r²SCAN+rVV10 run on clean RuAl(110) surface, surface Ru atom (bonded to 6 Al and 4 Ru, and to Cl of the adsorbate; 0.2 Å above the adsorbate-free surface's top heavy atom; one of 4 alike) beside intact adsorbed NbCl5, at a coverage of 1.00/nm² (remark: at best metastable, as a reacted form is lower) finished: minimum bond distance r_min(Ru–Al) = 2.55 Å, largest bonded Ru–Al distance = 2.70 Å, Ru-Ru bond length (min) = 2.99 Å, length of the longest ruthenium–ruthenium bond = 3.12 Å, bond length between surface Ru and adsorbate Cl = 2.39 Å